First-principles data

| Compound | Symmetry | Case | Method | Remark | Result |
|---|---|---|---|---|---|
| isolated slab with 8 metal-atom layers built from bulk P21/c Hf0.5Zr0.5O2 in the (-101) orientation | - | alternating Hf and Zr planes, 3 NH3 adsorbed per 35 Å² cell on each surface | LDA on r2SCAN+rVV10 geometries | not checked against measurements | surface energy γ (mean of both faces, relative to the crystal and free NH3 at 0 K) 0.01 J m⁻²; energy with respect to the bulk monoclinic (P21/c) phase and isolated NH3 at 0 K 4.2 meV per cation; [E(slab + n NH3) − E(bare slab) − n E(NH3)]/n -1.139 eV |
| O interstitial near the amorphous HfO2/amorphous In3GaZn2O8 interface | - | 5.8 Å into the amorphous In3GaZn2O8 from interface 2, bonded to 1 O at charge +2, bonded to 1 Ga + 2 In + 1 Zn at charge -2 | HSE06 | one site in one model; a metastable level; the glass itself may hold the carrier; the defect moves or rebonds away from this site; not converged with the cell's size; this method missed its lab check | vertical trap level E_T − E_V(a-In3GaZn2O8) for charge -1 → -2 3.11 eV; reorganization energy in the final charge state, q = -1 → -2 1.74 eV; configuration-coordinate difference ΔQ between the -1 and -2 charge states 4.7 amu^½ Å |
| Ta | Im-3m | one chlorine atom captured by a single vacancy, chlorine with 5 Ta in its first coordination shell | r²SCAN | not checked against measurements | E_b of interstitial Cl to the vacancy (no ZPE, E_b > 0 for attraction) 3.05 eV; interstitial Cl–vacancy binding energy including zero-point energy (positive = attractive) 3.07 eV |
| gaseous MoF3Cl2⁻ | - | anion of: dichlorotrifluoromolybdenum | ωB97M-V//ωB97X-D3(BJ) | - | ground state multiplicity M 3 |
| gas-phase ion-pair formation e⁻ + InMe2(dmp) → InMe2⁻ + dmp⁺ (rearranged) + e⁻ | - | dmp: 3-dimethylaminopropyl | B2GP-PLYP-D3(BJ)//ωB97X-D3(BJ) | not checked against measurements | thermodynamic threshold energy at 0 K 6.95 eV |
| 2H polytype of MoS2 (P63/mmc) with vanadium replacing 12.5% of the molybdenum (2.3×10²¹ dopant atoms per cm³) | - | layered crystal in bulk form, neutral dopant superlattice, r2SCAN+rVV10 cell parameters of the undoped host, SOC excluded | HSE06 on r2SCAN+rVV10 geometries | this method missed its lab check | c-axis optical mass m*_opt (undoped host, rigid bands, same hole concentration) 1.16 m0; optical mass m*_opt normal to c (undoped host, rigid bands, same hole concentration) 0.786 m0 |
| bimolecular oxidative-addition reaction between Co(CO)3(g) and NH3(g) producing CoH(NH2)(CO)3(g) | - | - | transition-state theory with Eckart tunneling on CCSD(T)//ωB97X-D3(BJ) | the same calculation in ωB97M-V missed its lab check on rates; a large T1 diagnostic; may be far slower at low pressure; its basis overbinds saddles with such heavy atoms, so the barrier is probably too low | log10 rate constant (cm3 molecule-1 s-1, 100 °C, high-P limit) -20.9; log10 rate constant (cm3 molecule-1 s-1, 200 °C, high-P limit) -19.2; log10 rate constant (cm3 molecule-1 s-1, 300 °C, high-P limit) -18.0; log10 rate constant (cm3 molecule-1 s-1, 400 °C, high-P limit) -17.2 |
| Si dangling bond (backed by three N) near the interface of SiO2 on Si3N4 (model 2) | - | depth in a-Si3N4 = 2.4 Å, relative to interface 2 | HISS | one site in one model; shallow levels aren't counted | equilibrium charge state for E_F = E_VBM of a-Si3N4 1 e; stable charge state at the CBM of amorphous Si3N4 -1 e |
| otherwise clean AlAs(110) | - | reaction C2H5* → H* + C2H4(g) (β-hydride elimination; the group's β H atom goes to a surface As atom that is bonded to its site) at two bonded surface atoms (Al-C2H5 and bare As), 1.36 nm² cell | r2SCAN+rVV10 | - | H-As internuclear distance across the new bond in the optimized product structure 1.51 angstrom |
| ZnInGaO4 | R3m | Ba-on-Zn substitution (Ba_Zn) | r2SCAN with HSE06 band edges + a polaron self-interaction correction | - | E_ZPL (electron capture, initial charge +1) 2.62 eV; structural relaxation energy after a defect of charge +1 captures an electron 0.85 eV; mean phonon energy E_ph for capture of an electron by the +1 charge state 43 meV; lower bound on the Huang–Rhys factor S for electron capture in charge state +1 19.8; classical activation energy for non-radiative electron capture by a centre of charge +1 0.92 eV; free-to-bound emission linewidth at 300 K (electron capture in charge state +1) 0.55 eV |
| ClF3 on fluorinated alpha-Al2O3(0001) with 15.3 bridge-bonded F per nm² | - | non-dissociative adsorption, θ = 0.73 nm⁻² | RPBE-D3//r2SCAN+rVV10 | not checked against measurements | adsorbate binding energy E_b (more negative = stronger binding) -0.17 eV |
| Al(CH3)2I* → Al(CH3)2* + I* on the Al-terminated Al3Ti(110) surface | - | - | optB88-vdW//rev-vdW-DF2 | this method puts whole depositions too far uphill; an adsorbate has partly split | reaction energy at infinite separation of the adsorbed species -0.08 eV |
| atomic carbon (one atom) on freestanding 1L 1H-WS2 with one vacancy in the top S sublayer | - | permeation TS | r2SCAN+rVV10 | bonds of the sheet break open | energy cost of deforming the sheet 3.93 eV; total spin magnetic moment 0.00 μB |
| wurtzite GaN with Mg on 4.17% of the cation sites and Hf on 4.17% of the cation sites | - | stress-free, one quasi-random Ga44Mg2Hf2N48 cell, single domain | r²SCAN | not checked against measurements | C11 340 GPa; C12 132 GPa; C13 100 GPa; C33 361 GPa; C44 92 GPa |
| aqueous-phase scission of the germanium–silicon bond in GeH2(SiH3)-SiH3 (a molecular model for SiGe) by the NH2O⁻ ion | - | 3 extra explicit H2O, [etchant] = 1 M, direct route, no adduct | PBE0-D3(BJ)/SMD//B3LYP-D4 | this method missed its lab check | Gibbs free energy of the reactant complex relative to the separated reactants at 25 °C 30.9 kJ mol⁻¹; ΔG of the intermediate vs. separated reactants (bond broken, new group bound to the center, 25 °C) 110.7 kJ mol⁻¹; G_rel of the second TS (H transfer and Ge–O bond formation, 25 °C, zero at the isolated reactants) 134.3 kJ mol⁻¹; ΔG of the product complex vs. separated reactants (25 °C) 45.9 kJ mol⁻¹ |
| SiO2 with an amorphous structure | - | reaction Si-O + H2O → Si-OH + H-O of one molecule with one Si-O bond, at a typical Si–O–Si linkage of 128°, breaking bond 1.62 Å, target Si bonded to 4 O, leaving O to 2 Si | rev-vdW-DF2 on r2SCAN+rVV10 geometries | the same calculation in r2SCAN+rVV10 missed its lab check on reaction energies; a learned potential made the glass | Δ_rE relative to the infinitely separated molecule and glass, negative if exoergic 0.58 eV |